Simulation summary

Task: estimate the r2SCAN meta-GGA result for MgPb2SSe2 (Imm2).
Answer: E_form -0.91 eV per atom

Task: estimate the HSE06 hybrid DFT result for Bi2MgSn (I-42d) (remark: doubtful: it includes the strain energy of another functional's geometry).
Answer: E_form -0.06 eV per atom